Simulation summary

| formula | case | method | quadrupole coupling eQVzz/h of ⁶⁹Ga [MHz] | net spin on the atom (in its Voronoi cell) [electrons] |
|---|---|---|---|---|
| GaN | As–Li defect pair (As_N–Li_Ga), charge -1, spin 1/2, about C3v symmetry, nucleus: Ga with 4 N at 1.89 to 1.97 Å, 3.57 Å from the atom with the most spin, mean of 6 alike | r2SCAN on HSE06 geometries | -19.5 | -0.002 |